pristine TiN(100), reaction Mo(cht)(CO)3 → C10H7MoO3* + H* (by C-H scission, on the surface's metal atoms; Mo(cht)(CO)3 = tricarbonyl(cycloheptatriene)molybdenum) at a full inhibitor layer of butylphosphonic acid (bound by BuPO3H2 → PC4H10O3* + ½ H2; 5.6 per nm²), less one molecule per cell,, 1.78 nm² cell, gas at 10 Pa | transition-state theory on optB88-vdW//r2SCAN+rVV10 (remark: not checked against measurements; from a constrained structure, not a true saddle; its electronic state is in doubt; the final products' energy is unknown; with estimated vibrations) | log₁₀ of the net reaction rate per surface site (s⁻¹) at 150 °C, side reactions ignored -47.2 | log₁₀ of the net reaction rate per surface site (s⁻¹) at 250 °C, side reactions ignored -38.8 | log₁₀ of the net reaction rate per surface site (s⁻¹) at 350 °C, side reactions ignored -33.1
4H-SiC in P63mc, interstitial C, 4H polytype, charge +1, spin 1/2, about C1 symmetry, nucleus: Si with 4 C at 1.83 to 1.87 Å, 1.83 Å from the atom with the most spin | DD-PBE0 on HSE06 geometries (remark: the isotropic part lacks core polarization) | A<sub>iso</sub>(²⁹Si) -19.3 MHz | anisotropic ²⁹Si hyperfine constant b (A∥ = a + 2b) -2.65 MHz